Computed values

* S-decorated O vacancy near the interface of amorphous HfO2 on amorphous In2O3, 6.5 Å into the amorphous In2O3 from interface 1: DFT-r2SCAN (remark: one site in one model; a lower structure may be missing; not checked against measurements) E_bind of S (isolated-atom reference, positive = stable against loss of the atom), EF at the amorphous In2O3 VBM 1.56 eV, binding energy of S relative to a free S atom (positive if bound), Fermi level at midgap of amorphous In2O3 2.69 eV, detachment energy of sulfur as a free atom when the Fermi level lies at the conduction band edge of amorphous In2O3 3.81 eV